DFT results

At the rev-vdW-DF2 level, gaseous Zn2(C8H18NO)2(Et)2 (C8H18NO has SMILES CC(CC(C)(C)[O-])N(C)C) (from the crystal with space group P-1, 1 formula unit per primitive cell) shows an electric dipole moment of 0.00 D, a lowest vibrational frequency in the harmonic approximation of 25 cm^-1, a mean bond length ⟨d(Zn–O)⟩ of 2.005 angstrom, a mean bond length ⟨d(Zn–C)⟩ of 1.979 angstrom and a mean bond length ⟨d(Zn–N)⟩ of 2.264 angstrom.
At the ωB97M-V with measured sublimation enthalpies level, the ruthenium film growth reaction Ru(CO)5(g) + 5 N2O(g) → Ru(s) + 5 CO2(g) + 5 N2(g) (remark: this method missed its lab check) shows a change in enthalpy on reaction, ΔH, at 298 K of -17.67 eV.
At the r²SCAN level, Pt on a lattice site (Pt_W) in wolfram (remark: the same calculation in PBEsol missed its lab check) shows an isotropic elastic dipole (positive for lattice expansion) of -0.5 eV.
According to GGA-PBEsol, wurtzite AlN alloyed with Cr at 16.7% of the cation sites (stress-free, one quasi-random Al40Cr8N48 cell, lowest unconstrained path found for polarization reversal in 48 formula units) (remark: not checked against measurements; an electronic state is unsure) has an energy barrier to polarisation reversal, ΔE_b of 80.0 meV per formula unit.
According to r2SCAN+rVV10, the band of the bend of NH bonded to two Si (mixed with the antisymmetric Si-N stretch of NH bonded to two Si; the higher in wavenumber of 2 such; one mode per cell) at the reacting site after the step N-H* + MoF6 → N-MoF5* + HF on β-Si3N4(0001) with 6.0 NH2/nm² and 6.0 NH/nm² (1.5 nm² cell) (remark: such values missed their lab check in r2SCAN+rVV10; the product may have lower forms) has a harmonic normal-mode frequency of 1193 cm^-1 and a harmonic freq. (deuterated, H → D) of 1053 cm^-1.
According to HSE06 ΔSCF on r2SCAN+rVV10 geometries, a C atom (in a molecule with no bond to the surface; bonded to 2 H and 2 C; C-C 1.48 to 1.52 Å) of intact adsorbed butanal on a-SiO2 with OH coverage of 4.1 nm⁻² (coverage 0.69 per nm²) (remark: not checked against measurements; one small patch, and a learned potential made the glass; the surface is metastable, as it has a lower form; at best metastable, as a reacted form is lower) has a core-level C 1s binding-energy shift (relative to C bonded to 2 H and 2 C in gaseous butanal, 1.50 and 1.52 Å from its heavy neighbours) of -0.27 eV.
At the r2SCAN+rVV10 level, a slab model of the orthorhombic Pbcn ZrO2 (100) surface (free-standing, 6 cation layers) (indexed on a 5.0 × 5.6 × 5.2 Å cell, with 2 H2O taken up on each face per 29 Å² cell) (remark: the same calculation in HSE06 missed its lab check; the Pbcn crystal isn't quite a minimum; sensitive to the arrangement of H; the k-mesh can miss a band edge) shows a mean bulk-based ionization potential (IP) of the top and bottom surfaces of 6.24 eV.
According to r²SCAN, an O atom (bonded to 1 In, 1 Ga and 1 Zn; 2.76 Å from the defect) at interstitial H (charge -1; as a hydroxyl; nearest metals Zn at 2.4 Å, Zn at 2.4 Å, In at 2.5 Å, Ga at 2.6 Å and In at 2.6 Å) in amorphous InGaZnO4 (cooled at 270 K/ps) (remark: such values missed their lab check; a learned potential made the glass; metals trap two of the electrons, and in HSE06 such forms are almost never as stable as charge +1) has a ¹⁷O quadrupole coupling constant (C_Q) of 4.88 MHz and an asymmetry parameter η of the electric field gradient tensor of 0.55.
At the r2SCAN+rVV10 level, t-phase HfO2 (space group P42/nmc) (clamped to the polar phase's (111) plane at -3% biaxial strain, in its own lowest orientation) (remark: the tetragonal cell is distorted, and is tetragonal only on average) shows an effective coordination number (ECN) of Hf of 6.1, a mean bond distance of Hf to its bonded neighbours of 2.111 angstrom, an effective coordination number (ECN) of O of 3.1 and a mean bond distance of O to its bonded neighbours of 2.115 angstrom.
At the PBEsol + Boltzmann transport with a constant mean free path level, NaSi6 (Cmcm) (r2SCAN structure, axes a < b < c) (remark: the same calculation in r2SCAN missed its lab check; so anisotropic that a polycrystal's value can lie far from the mean) shows an apparent Hall density at T = 295 K based on the magnitude of the average R_H of 1.04 ×10²² cm⁻³ and a Hall mobility at 295 K divided by the mean free path in nm of 2.60 cm² V⁻¹ s⁻¹.
According to HSE, an N vacancy near the interface, SiO2 on Si3N4 (5.0 Å into the amorphous Si3N4 from interface 2, at a site bonded to 3 Si) (remark: one site in one model; not converged with the cell's size; this method missed its lab check) has an effective correlation energy U for defect charge q = -1 of 3.28 eV and an effective correlation energy U for defect charge q = -2 of 0.42 eV.
According to RPBE, diffusion of the Co self-interstitial along the coincidence interface of B20 CoSi(001) with Ru(0001) (matched at 5:15 surface cells, rotated by 11.6°, Ru strained by 2.5% and -1.4%) (remark: the same calculation in r2SCAN missed its lab check; an idealized interface; the defect's lowest form includes an antisite, and might come apart; not relaxed in its magnetic state; the interface was relaxed in a higher electronic state) has a ΔE_m ([100]) of 1.52 eV, a ΔE_m ([010]) of 1.52 eV, a lowest activation energy for migration along the boundary minus that in the bulk of 0.30 eV and a migration barrier in the easiest direction minus the bulk's, plus the segregation energy of -2.32 eV.